{"formula": "GeSiO4", "sg": "C2", "case": "[001] axis strained uniaxially by +1.5%", "xc": "HSE06@PBE", "computed band gap [eV]": 6.32}
{"formula": "GaInO3", "sg": "R32", "case": "(0001) plane strained biaxially by +1.2%", "xc": "DFT (PBE)", "computed band gap [eV]": 1.24, "expt.": "unstrained GaInO3 (β-Ga2O3 type, C2/m): band gap = 3.3 eV (approximate)"}